Computed values

crystal, space group, functional, remark, mixing energy relative to Mg3P2 and Mg3As2 in the Pn-3m structure [meV atom⁻¹]
Mg3AsP, Cmme, PBE, doubtful: it includes the strain energy of another functional's geometry, 1.438
rhombohedral Mg6AsP3, No. 166, PW91, doubtful: the cell and its end members may not have kept one structure, 1.071